{"formula": "low-density amorphous form of SiO2", "case": "one Ne atom, at the transition state in the bottleneck of one simulation cell, centered 3.08 Å from the nearest atom of the unperturbed glass, shortest contact Ne···O 3.08 Å", "xc": "r2SCAN+rVV10", "remark": "the glass is a bond-switching model; the barrier is only a lower bound for its path; a lower path may be missing; the top is approximate, as no saddle converged", "harmonic wavenumber of the guest with the glass held still (highest mode) [cm-1]": 50, "harmonic wavenumber of the guest with the glass held still (2nd highest mode) [cm-1]": 40}
{"formula": "a-InGaZnO4 obtained at a quenching rate of 270 K ps⁻¹", "case": "Ga atom (neighbours O at 1.81, 1.89, 1.95 and 2.17 Å; H at 1.58 Å; nearest metal Zn at 2.88 Å; 1.58 Å from the defect) at interstitial H (charge -1; as H on metal; nearest metals Ga at 1.6 Å, Ga at 2.2 Å, In at 2.2 Å, Ga at 2.8 Å and Zn at 3.0 Å)", "xc": "r2SCAN", "remark": "such values missed their lab check; a learned potential made the glass; usually not the lowest form at this charge", "quadrupole coupling C_Q of ⁷¹Ga [MHz]": 15.4, "field-gradient asymmetry η": 0.77}
{"formula": "hafnia (HfO2)", "sg": "Pca2_1", "case": "pair made of an O vacancy and a substitutional Ti impurity at the Hf site, most stable geometry for each charge state", "xc": "DD-r2SCAN", "remark": "the supercell may bias an open shell's anisotropy; not checked against measurements", "lowest principal value of the elastic dipole (positive if it expands the crystal) (charge -1, Fermi level at the valence band top) [eV]": -5.4, "middle principal value of the elastic dipole (positive if it expands the crystal) (charge -1, Fermi level at the valence band top) [eV]": -4.5, "highest principal value of the elastic dipole (positive if it expands the crystal) (charge -1, Fermi level at the valence band top) [eV]": -0.2}
{"formula": "B in place of one Ru atom in the top plane of the Ru(0001) surface", "xc": "rev-vdW-DF2", "remark": "this method missed its lab check on pure metals", "substitution energy (B taken from gaseous BH3 minus 3/2 H2, Ru returned to solid Ru) [eV]": -0.46, "segregation energy (from the like site 4.2 Å deep, negative if this site is favored) [eV]": -1.43}